Computed values

Cr7Ge (Pm-3) by r²SCAN (remark: doubtful) => average nearest-neighbor distance 2.305 Å, shortest center-to-vertex distance in the Cr coordination polyhedron 2.229 Å
Pb3Ge12Si (R3m) by PET-MAD-S 1.6 (machine-learned potential) => lowest zone-center optical phonon frequency (negative if imaginary) 21.03 cm^-1
VCu8 (I4/mmm) by PET-OMat-S (machine-learned potential) => bulk elastic modulus 138 GPa
RhCoHgAl (F-43m), on the lattice of RhCoZnAl by GGA-PBEsol => electronic density of states near the Fermi level (within about 0.2 eV) 0.566 states/eV per atom, mean Fermi velocity ⟨v_F⟩ 3.597 10⁵ m/s, isotropic shear modulus μ (Hill approximation) 71.77 GPa, polycrystalline Young's modulus (Hill) 201.8 GPa, C11 404.8 GPa, C12 332.9 GPa
Ti3Nb3Au2 (R32) by GGA-PBEsol => theoretical band gap E_g 0.0 eV
ZnAc2O4 (I4/mmm), +0.5% biaxial strain in the (001) plane by HSE06 => theoretical minimum vertical band gap 4.407 eV, strain energy 0.477 meV per atom, avg. in-plane stress (+ = tension) 1.187 GPa
CoAu2Sn2 (P3m1) by GGA-PBEsol (remark: without LO-TO splitting) => highest-frequency Γ mode without LO–TO splitting 185 cm^-1
La2Cu2AlInGa4 (Pmm2) by GGA-PBEsol => formation energy per atom -0.5 eV per atom
NaLiBeGeSe4 (I-4), +0.5% uniaxial strain along [001] by SCAN0 => theoretical band gap E_g 4.0 eV
FeGaO4 (I41md), -1.6% biaxial strain in the (001) plane by GGA-PBEsol => electronic density of states near the Fermi level (within about 0.4 eV) 0.343 states/eV per atom, largest local magnetic moment (spin contribution) 1.982 μB, strain energy 5.536 meV per atom, avg. in-plane stress (+ = tension) -6.026 GPa
Ca2Ir3As4 (P4mm), +1.5% uniaxial strain along [001] by TM => atomic volume 19 A^3/atom
MgScAl6 (P4/mmm), +1% biaxial strain in the (001) plane, other dimensions held by WC => electronic density of states near the Fermi level (within about 0.2 eV) 0.429 states/eV per atom
ordered LaInSe0.5S2.5 (Cm) by HSE06+D3 => density 4.408 g/cm³, average nearest-neighbor distance 2.592 Å, a 19.81 Å, unit cell dimension b 4.196 Å, lattice parameter c 7.275 Å, lattice parameter β (conventional cell) 111.5 degrees
Ti7Nb6 (R-3m) by SevenNet-l3i5 (machine-learned potential) => atomic volume 18 A^3/atom
W2Pt4CuNi (P4/nmm) by r²SCAN => formation energy per atom -0.2 eV per atom
FeB-type MnB (Pnma) by PBEsol+DMFT => largest long-lived d-shell local moment in the paramagnetic state 1.246 μB, largest instantaneous d-shell magnetic moment 2.241 μB, quasiparticle mass enhancement 2.973